DFT results

intermediate in the aqueous oxidation of the Si-Ge bond of SiH3-GeH3 (a cluster model of SiGe) by H2O2 with NH3, 3 further explicit waters, etchant at 1 mol/L, its parts already together, multistep oxidation; at this point: adduct | ωB97M-V/SMD//B3LYP-D4 | Si-Ge Wiberg bond order (bond to the leaving group) 0.91 | intrinsic atomic orbital charge on the central Si 0.57 e | intrinsic atomic orbital charge on the leaving Ge 0.14 e | Si-O Wiberg bond order (new bond) 0.32